Formula & Space group & Theory & Remark & Enthalpy of mixing ΔH$_{mix}$ from the P63/mmc end members PdTe and PdS [meV/atom] \\
\hline
Pd$_{6}$STe$_{5}$ & R32 & DFT (LDA) & doubtful: it includes the strain energy of another functional's geometry & 27.09 \\
Pd3TeS2 & R32 & DFT-r2SCAN & doubtful: the cell and its end members may not have kept one structure & 40.66 \\